First-principles data

| Compound | Symmetry | System | Theory | Remark | Result |
|---|---|---|---|---|---|
| aqueous equilibrium [Zr(OH)2(H2O)6]²⁺ + NO3⁻ + H⁺ ⇌ [Zr(NO3)(OH)(H2O)5]²⁺ + 2 H2O | - | ligand, in any protonation state: nitrate | DLPNO-CCSD(T)/CBS//B3LYP-D4 plus ωB97M-V/SMD solvation with no outer waters and a literature proton hydration energy | not checked against measurements, and ωB97M-V/SMD's mean absolute error on binding constants is 8.1 log units | decimal logarithm of the equilibrium constant K at 25 °C 5.5 |
| amorphous InGaZnO4 of low density (5.24 g/cm³) | - | Ga atom (bonded to 4 O; 2.83 Å from the defect) at interstitial H (charge -1; as H on metal; nearest metals Zn at 1.8 Å, In at 1.9 Å, In at 2.8 Å, Ga at 2.8 Å and In at 3.1 Å) | LAK on r2SCAN geometries | such values missed their lab check; a learned potential made the glass; usually not the lowest form at this charge | nuclear quadrupole coupling constant C_Q of ⁷¹Ga 16.2 MHz |
| a-Ga2O3 | - | Ga atom (bonded to 4 O; to 5 O without the defect; 2.12 Å from the defect) at an O vacancy (charge 0; the missing O was bonded to 3 Ga; nearest metals Ga at 1.4 Å, Ga at 1.6 Å, Ga at 2.1 Å, Ga at 3.0 Å and Ga at 3.4 Å) | LAK on r2SCAN geometries | such values missed their lab check; a learned potential made the glass | nuclear quadrupole coupling constant C_Q of ⁷¹Ga 24.3 MHz |
| a-In–Ga–Zn–O with cation ratio In:Ga:Zn = 5:1:6 | - | O atom (bonded to 2 In, 1 Ga and 1 Zn at 1.95 to 2.21 Å), non-defective cell, melt-quench realization 4 | HSE06 on r2SCAN geometries | such values missed their lab check; a learned potential made the glass | ¹⁷O quadrupolar coupling constant C_Q 1.01 MHz |
| interstitial H near the interface of SiO2 on the polar faces of 4H-SiC | - | 0.6 Å into the amorphous SiO2 from interface 1, the Si face, (0001), of 4H-SiC against SiO2, bonded to 1 Si at charge +1, bonded to 1 Si at charge -1 | DFT-HSE06 | one site in one model; this method missed its lab check | effective electron correlation energy, U_eff, of the defect in charge state 0 0.87 eV |
| the gas-phase reaction Ni(CO)3(PMe3) → Ni(CO)2(PMe3) + CO | - | - | ωB97M-V//PBE0-D3(BJ) | this method missed its lab check; unsure, as CCSD(T) disagrees | reaction enthalpy for bond cleavage at 298 K 109.4 kJ/mol; ΔG (298 K, 1 bar) 59 kJ/mol; ΔG (500 K, 1 bar) 23 kJ/mol; ΔG (700 K, 1 bar) -12 kJ/mol |
| Cl-doped SnO2 (P42/mnm, 2.08% of O sites substituted, 1.1×10²¹ cm⁻³) | - | neutral dopant superlattice, r2SCAN cell parameters of the undoped host, mm2 (C_2v) symmetry at the dopant, SOC excluded | LAK on r2SCAN geometries | the same calculation in HSE06 missed its lab check; another form is close in energy, and other methods may prefer it | rigid-band blue shift of the absorption edge of the undoped host at the same electron density 1.445 eV; electron optical mass (pristine host, rigid-band model, same carrier concentration) 0.408 m_e; unscreened intraband plasma energy ħω_p of the dopant-free host with the Fermi level rigidly shifted to the same electron density 1.97 eV |
| the reaction CHOH* → CH* + OH* on Si-terminated tetragonal WSi2(112) | - | - | harmonic transition-state theory on RPBE//rev-vdW-DF2 | the surface itself rearranges | 200 °C forward rate constant, log10(k/s⁻¹) 5.8; 300 °C forward rate constant, log10(k/s⁻¹) 7.0; 400 °C forward rate constant, log10(k/s⁻¹) 7.9; common logarithm of the rate constant of the back reaction in s⁻¹ per site, at 300 °C and unit coverages -10.4 |
| clean Co(0001) single-crystal surface | - | ordered monolayer of the alkyne C10H18 (R-C≡CH → RCC* + ½ H2, R = octyl) | optB88-vdW on rev-vdW-DF2 geometries | not checked against measurements; a small difference, which magnifies errors | incremental reaction energy per added molecule (3.81 → 4.76 nm⁻², negative if exothermic) -2.9 eV; incremental reaction energy per added molecule (4.76 → 5.44 nm⁻², negative if exothermic) -1.9 eV |
| amorphous SiO2 with a surface OH density of 4.1 nm⁻² | - | etch step (*O)3SiF + H2S(g) → (*O)2SiF(SH) + *OH (H2S breaking the Si-O back bond), cleavage of the 1.63 Å bond of the Si initially coordinated by F at 1.58 Å and O at 1.60, 1.61 and 1.63 Å, cell area 1.45 nm² | HSE06-D3(BJ)//r2SCAN+rVV10 | not checked against measurements; one patch of a glass that a learned potential made; one site of one small amorphous model; the reference surface relaxed to a lower form; the surface is metastable, as it has a lower form | adsorption energy E_ads before reaction (negative = exothermic) -0.47 eV; relative energy of the product (separated reactants = 0) -0.46 eV |
| diamond cubic Si | - | As(Si)-V(Si) complex, ground-state configuration in each charge state | DFT-HSE06 | the spin is unsure | lowest diagonal component of the elastic dipole tensor in its principal axes, for charge state -1 and a Fermi level at the valence band edge (positive if it swells the crystal) -28.6 eV; middle eigenvalue of the elastic dipole tensor, charge state -1, E_F at the valence band maximum (positive for lattice expansion) -9.1 eV; largest principal value of the elastic dipole tensor in charge state -1 with the Fermi level at the VBM (positive for lattice expansion) -3.7 eV |
| first transition state in the aqueous cleavage of the Si-Cl bond of Si(SiH3)3-Cl (a cluster model of silicon after a halogen's etch) by water (helped by H3PO4) | - | 3 further explicit waters, etchant at 1 mol/L, associative path; at this point: Si-O forms | B3LYP-D4/C-PCM | - | length of the Si–Cl bond to the leaving group 2.280 angstrom; imag. freq. (abs. value) 48 cm⁻¹; r(Si–O, forming) 2.320 angstrom; bond angle between the attacking and departing groups 176 deg |
| a-In–Ga–Zn–O with cation ratio In:Ga:Zn = 1:2:1 | - | O atom (bonded to 1 In, 1 Ga and 1 Zn; 3.20 Å from the defect) at an O vacancy (charge 0; the missing O was bonded to 3 In; nearest metals In at 1.8 Å, In at 2.0 Å, In at 2.6 Å, Ga at 3.4 Å and Ga at 4.0 Å) | DFT-r2SCAN | such values missed their lab check; a learned potential made the glass; includes a lasting rearrangement of the glass | ¹⁷O quadrupolar coupling constant C_Q 5.19 MHz; quadrupole asymmetry parameter η 0.81 |
| LaNiZn | P-62m | r2SCAN-optimized geometry | DFT-PBEsol | - | areal ballistic conductance for transport normal to the (0001) plane 0.601 ×10¹⁵ S/m²; areal ballistic conductance for transport normal to the (10-10) plane 0.413 ×10¹⁵ S/m²; areal ballistic conductance for transport normal to the (11-20) plane 0.415 ×10¹⁵ S/m²; areal ballistic conductance for transport normal to the (10-11) plane 0.584 ×10¹⁵ S/m² |
| amorphous In2O3 | - | O atom (bonded to 3 In; 3.12 Å from the defect) at an O vacancy (charge 0; the missing O was bonded to 3 In; nearest metals In at 1.9 Å, In at 2.4 Å, In at 3.1 Å, In at 3.7 Å and In at 3.8 Å) | HSE06 on r2SCAN geometries | such values missed their lab check; a learned potential made the glass; the structure isn't a minimum in HSE06; it may ionize in a larger cell; includes a lasting rearrangement of the glass | ¹⁷O quadrupolar coupling constant C_Q 4.59 MHz |
| a-In–Ga–Zn–O with cation ratio In:Ga:Zn = 3:1:2 | - | O atom (bonded to 1 In, 2 Ga and 1 Zn; 3.10 Å from the defect) at an O vacancy (charge 0; the missing O was bonded to 2 In and 1 Ga; nearest metals In at 1.5 Å, In at 1.6 Å, Ga at 2.9 Å, Ga at 3.1 Å and In at 3.4 Å) | DFT-r2SCAN | not checked against measurements; a learned potential made the glass; it may ionize in a larger cell; includes a lasting rearrangement of the glass; with the core hole its sign may differ | O 1s binding energy shift in the initial-state approximation, relative to the O mean in the pristine film 0.22 eV; defect-induced initial-state shift in the O 1s binding energy of the same atom -0.02 eV |
| polar o-Hf0.5Zr0.5O2 with 12.5% of the cations replaced by Lu and 3.12% of the O sites left vacant as compensation | - | zero stress, one Hf14Zr14Lu4O62 special quasirandom structure (SQS) | r2SCAN+rVV10 | not checked against measurements | arithmetic mean of the Voigt and Reuss bulk moduli 213 GPa; Hill-averaged shear modulus 93 GPa |
| RhSi | Pnma | (101) slab, outer planes as cut: Si/Si/Si/Rh2 at depths of 0.0/1.1/1.6/1.8 Å, axes: 5.6 × 3.1 × 6.4 Å | rev-vdW-DF2 | not checked against measurements | workfunction 5.13 eV |
| reaction YBr(g) + e⁻ → Y⁺(g) + Br⁻(g) + e⁻ | - | - | ωB97M-V//ωB97X-D3(BJ) | not checked against measurements; a ground state's spin is unsure; spin-contaminated | thermochemical threshold E_th(0 K) 7.38 eV |
| a-In–Ga–Zn–O with cation ratio In:Ga:Zn = 5:1:3 | - | In atom (bonded to 6 O; 2.58 Å from the defect) at an O vacancy (charge 0; the missing O was bonded to 4 In; nearest metals In at 1.7 Å, In at 1.9 Å, In at 2.1 Å, In at 2.6 Å and Zn at 3.2 Å) | LAK on r2SCAN geometries | such values missed their lab check, which had only other elements; a learned potential made the glass; it may ionize in a larger cell | QCC C_Q for In-115 160 MHz |
| reaction [MoO2(OH)2(H2O)] + H2O2 ⇌ [MoO2(O2)(H2O)2] + H2O in aqueous solution | - | ligand, in any protonation state: peroxide | ωB97M-V/SMD//B3LYP-D4 with no outer waters | not checked against measurements, and ωB97M-V/SMD's mean absolute error on binding constants is 8.1 log units | decimal logarithm of the equilibrium constant K at 25 °C 0.3; standard Gibbs free energy of reaction at 25 °C -1.9 kJ/mol |
| gas-phase dissociative ionization e⁻ + Ru(CO)3(CNMe) → Ru(CO)3 + CNMe⁺ + 2 e⁻ | - | CNMe: methyl isocyanide | r2SCAN-D4//ωB97X-D3(BJ) | not checked against measurements | thermochemical threshold E_th(0 K) 13.20 eV |
| pair of neutral Sc and As atoms in vacuum | - | lowest-energy electronic solution found, vs. two non-interacting atoms | scalar-relativistic CCSD(T) | not checked against measurements | pair interaction energy at an interatomic distance of 2.2 Å -1.981 eV |
| aqueous cleavage of the Si-O bond of Si(OH)2-O in the ring Si(OH)2O(Si(OH)2O) (a cluster model of strained SiO2) by HF | - | 1 M etchant, 3 more waters treated explicitly, associative channel | r2SCAN-D4/SMD//B3LYP-D4 | this method missed its lab check; in ωB97M-V/SMD it lies below a neighboring minimum, so is no barrier from that side | relative Gibbs energy of TS2 (Si-O cleavage and H transfer, 25 °C, separated reactants = 0) -35.1 kJ/mol |
| gas-phase reaction [GaH2(SH)]2 → 2 GaH2(SH) | - | - | a collision-limit estimate on CCSD(T)//PBE0-D3(BJ) | not checked against measurements | log10 of the upper-bound first-order rate constant (s⁻¹) in the high-pressure limit at 200 °C 5.4; log10 of the upper-bound first-order rate constant (s⁻¹) in the high-pressure limit at 300 °C 7.8; log10 of the upper-bound first-order rate constant (s⁻¹) in the high-pressure limit at 400 °C 9.4 |
| layered hexagonal Al0.67Sc0.33N held planar, containing substitutional oxygen on 6.25% of anion sites compensated by vacancies on 2.08% of cation sites | - | zero stress, one Al31Sc16N45O3 special quasirandom structure (SQS) | r2SCAN+rVV10 | not checked against measurements | ΔE relative to wurtzite 86.3 meV per formula unit |
| polar orthorhombic (Pca21) HfO2 with Al on 6.25% of the cation sites and Nb on 6.25% of the cation sites | - | single-domain (001) epitaxial film at 0% in-plane biaxial strain, single Hf28Al2Nb2O64 SQS, 1 ∥ long axis, 3 ∥ polarization defined relative to the fluorite phase | DFT-r2SCAN | not checked against measurements | elastic constant C11 303 GPa; elastic constant C22 397 GPa; elastic constant C33 402 GPa; elastic constant C23 130 GPa; elastic constant C13 84 GPa; elastic constant C12 112 GPa |
| β-Si3N4 | - | Sb(Si) defect, overall spin moment 1 μB when the defect charge is 0, 0 μB when it is -1, metastable arrangement when it is 0 | DFT-r2SCAN | it has rearranged away from the named sites; one charge is never the lowest (negative U); such values missed their lab check | FWHM at 0 K of the luminescence from electron capture by a centre of charge 0 0.65 eV |
| isolated slab with 5 metal-atom layers built from bulk P21/c Hf0.5Zr0.5O2 in the (111) orientation | - | ordered in alternate Hf and Zr planes, both in-plane lattice constants strained by +1.5%, zero adsorbate coverage | r2SCAN+rVV10 | not checked against measurements | in-plane stress along the 7.40 Å cell edge in the bulk crystal at the same strain (tensile positive) 5.65 GPa; in-plane normal stress of the equally strained bulk transverse to the 7.40 Å lattice vector (positive in tension) 3.81 GPa; bulk shear stress magnitude τ at the same strain (in-plane, along the 7.40 Å cell edge) 0.71 GPa; surface excess stress parallel to the cell edge of length 7.40 Å (positive values indicate tension) 4.24 N/m; tension-positive surface stress at right angles to the cell's 7.40 Å side 2.15 N/m; shear surface stress along the 7.40 Å cell edge (absolute value) 1.07 N/m |
| CHCHC* fragmentation step giving CHC* + CH* on a CoSi(100) slab with an Co/Si mixed termination | - | - | rev-vdW-DF2 | not checked against measurements | reaction energy E_rxn, non-interacting separate adsorbates 0.82 eV |
| clean monoclinic ZrO2(-111) | - | reaction Hf(NMe2)4 → Hf(NMe2)3* + NMe2* (dissociative adsorption), surface cell area 1.33 nm² | r2SCAN+rVV10 | not checked against measurements | E_ads before reaction (negative = bound) -3.73 eV; product energy referenced to the separated reactants -3.23 eV; reaction energy for the lowest-energy site found, from separated reactants to product -4.01 eV |
| BN | F-43m | Si(i) defect, charge q = 0, n_def = 1×10²⁰ cm⁻³ | HSE06 (partly with r2SCAN force constants) + T-matrix and Boltzmann transport | the same calculation in r2SCAN missed its lab check; from a small supercell, whose images affect the defect strongly | κ_L at 200 K 350 W/mK; κ_L at 400 K 225 W/mK; κ_L at 600 K 204 W/mK |